DFT results

bond-breaking step H₂O* → OH* + H* on oxygen-precovered molybdenum (110), 8.0 O nm⁻², 1.12 nm² cell
functional: harmonic transition-state theory on RPBE//rev-vdW-DF2
remark: the barrier may be too high, as the path starts above the reactants' lowest state; any barrier to entering the layer is left out
log10(sr) at 300 °C, with sr the reactive sticking coefficient without blocking by the layer: -7.9